First-principles data

Na₂Pa₂PuSe₆ (C2/m, #12) was studied in r2SCAN+rVV10, where its total magnetic moment per atom equals 0.73 μB per atom. CaTeO3·H2O (P21/c) was studied in r2SCAN+rVV10, where its E_hull equals 0.0 meV per atom, its cohesive energy per atom equals 4.37 eV per atom, its ρ equals 3.95 g cm⁻³ and its formation energy with SOC equals -1.766 eV per atom. Within r2SCAN, LaAuGa₅ (P4/mmm, #123) is found to have a lightness in the CIE L*a*b* color space of 87, a CIE a* of -1, a b* value of 4 and a colour coordinate C* (CIELAB) of 4. C11H6Li2N6O (Ima2) was studied in r2SCAN+rVV10, where its first-neighbor distance r(C–H) equals 1.09 Å, its first-neighbor distance r(C–N) equals 1.16 Å, its first-neighbor distance r(C–O) equals 1.23 Å, its C–C nearest-neighbor distance equals 1.39 Å and its first-neighbor distance r(Li–N) equals 1.97 Å. Within r2SCAN, Ba4Pd4Si3 (C2/c) is found to have a mean Bader charge on barium atoms of 1.21 e, a mean Bader charge on palladium atoms of -1.07 e and a mean Bader charge on silicon atoms of -0.19 e. Within r2SCAN, Mn₂Co (C2/m, #12) is found to have a Mn-3d N(E_F) per eV per Mn atom of 0.48 and a Co-3d N(E_F) per eV per Co atom of 0.36. Within r2SCAN, GdCmV₂O₈ (I4̄m2, #119) is found to have a calculated band gap E_g of 2.58 eV. Within r2SCAN+rVV10, α-V₂O₅ is found to have an average volume of vanadium atoms by Bader partitioning of 6.8 Å^3 and an average volume of oxygen atoms by Bader partitioning of 14.2 Å^3. CaAuScSe₃ (P2₁/m, #11) was studied in r2SCAN, where its plasma frequency ω_p equals 0.38 eV, its root-mean-square Fermi velocity equals 2.29 ×10⁵ m/s, its λ × ρ_0 equals 863 ×10⁻¹⁶ Ω m², its min. plasma freq. equals 0.17 eV, its maximum plasma frequency equals 0.50 eV and its ρλ along the most favorable axis equals 481 ×10⁻¹⁶ Ω m². Ac₂GeF₈ (C2, #5) was studied in r2SCAN, where its m*_DOS (electrons) equals 2.1 m₀, its conduction-band effective DOS at 300 K equals 7.8e+19 cm⁻³, its energy separation to the next conduction band equals 1.59 eV, its effective mass of a hole (m*_h) equals 5.3 m₀, its effective hole mass for density of states calculations equals 13 m₀ and its effective density of states in the valence band at 300 K equals 1.2e+21 cm⁻³. Within r2SCAN+rVV10, K₃Ce₂HoS₆ (C2/m, #12) is found to have a m_e* of 1.00 m₀. Within r2SCAN, Ag₅(PO₄)Se (P4/nmm, #129) is found to have a m_h (∥ ab) of 0.57 m₀ and a hole effective mass along the c axis of 1.5 m₀.